Computed values

non-crystalline In–Ga–Zn oxide with [In]:[Ga]:[Zn] = 1:1:4, Zn atom (bonded to 4 O; 3.68 Å from the defect) at an O vacancy holding two H (charge +2; as one H on metal and a hydroxyl; the missing O was bonded to 1 Ga and 2 Zn; nearest metals Ga at 1.8 Å, Zn at 1.9 Å, Zn at 2.9 Å, Ga at 3.3 Å and Zn at 3.4 Å) by DFT-r2SCAN (remark: such values missed their lab check; a learned potential made the glass) → quadrupole coupling C_Q of ⁶⁷Zn 13.5 MHz, field-gradient asymmetry η 0.84